Computed values

Formula & Symmetry & System & Method & Result \\
\hline
TaOsAgO$_{6}$ & P312, No. 149 & +2% biaxial strain parallel to (0001) & r²SCAN & lattice constant a 5.333 Å; lattice constant c 4.703 Å; density 8.244 g/cm³; mean distance to the nearest neighbour 2.009 Å; shortest distance from Ag to its first shell of neighbours 2.388 Å; longest distance from Ag to its first shell of neighbours 2.388 Å \\
CrSCl & Pmmn & - & rev-vdW-DF2 & lattice constant a 3.427 Å; lattice constant b 4.728 Å; lattice constant c 7.320 Å; density 3.346 g/cm³; mean distance to the nearest neighbour 2.363 Å; shortest distance from Cl to its first shell of neighbours 2.360 Å \\